{"compound": "Mg3GeSb4(BF4)4F18", "space_group": "R-3", "method": "r2SCAN", "electronic permittivity by r2SCAN": 2.26}
{"compound": "TlYS2", "space_group": "R-3m", "method": "r2SCAN", "electronic permittivity by r2SCAN": 6.50}
{"compound": "HgMoAsPSe2", "space_group": "P3m1, No. 156", "method": "r2SCAN", "electronic permittivity by r2SCAN": 14.32}
{"compound": "scheelite-type CaZnF4", "method": "r2SCAN", "electronic permittivity by r2SCAN": 2.27}
{"compound": "cesium tetrabromogallate (CsGaBr4)", "space_group": "Pnma, No. 62", "method": "r2SCAN", "electronic permittivity by r2SCAN": 2.78}
{"compound": "ordered Cs2Te1.5Se0.5S", "space_group": "P1, No. 1", "method": "r2SCAN", "electronic permittivity by r2SCAN": 5.39}
{"compound": "Tl2GeS4", "space_group": "P21/c", "method": "r2SCAN", "electronic permittivity by r2SCAN": 6.61}
{"compound": "Rb3MgTiBr9", "space_group": "P3m1", "method": "r2SCAN", "electronic permittivity by r2SCAN": 3.59}